{"compound": "TiZrTe4", "space_group": "C2/m", "method": "rev-vdW-DF2", "DOS within ~0.2 eV of E_F [states/eV per atom]": 0.417}
{"compound": "Rb2ZnCl4", "space_group": "I4/mmm", "method": "DFT (LDA)", "bulk modulus B_0 [GPa]": 30}
{"compound": "PtCo3N", "space_group": "Pm-3m", "method": "M06-SX", "largest local spin magnetic moment μ_spin [μB]": 2.037}
{"compound": "Nb3Ta2Ti", "space_group": "P4/mmm", "system": "keeping the TiTa2Mo3 lattice", "method": "DFT-HSE06", "DOS within ~0.2 eV of E_F [states/eV per atom]": 1.283}
{"compound": "AlSc4InN6", "space_group": "P3m1", "method": "DFT-r2SCAN", "remark": "without LO-TO splitting", "highest-frequency Γ mode without LO–TO splitting [cm-1]": 694}
{"compound": "Sn2Ti2TeS3Se4", "space_group": "P1", "method": "TASK", "conduction-band effective mass [m_e]": 0.65}
{"compound": "Ga3Nb3Ti3ZrHf2", "space_group": "Cmm2", "method": "rVV10", "remark": "doubtful: it includes the strain energy of another functional's geometry", "energy of mixing ΔE_mix (reference states: HfTiNbGa and ZrTiNbGa, both in space group P4mm) [meV per atom]": 0.266}
{"compound": "Ga2In3P2Sb3", "space_group": "C2", "method": "MACE-MPA-0 (machine-learned potential)", "Hill-averaged shear modulus G_H [GPa]": 23.81, "Hill-averaged Young's modulus [GPa]": 61.80, "ν (Hill average)": 0.298, "theoretical Vickers hardness (H_v, empirical model) [GPa]": 3.595, "isotropic aggregate V_P [km s⁻¹]": 4.002, "polycrystalline transverse sound velocity [km s⁻¹]": 2.147}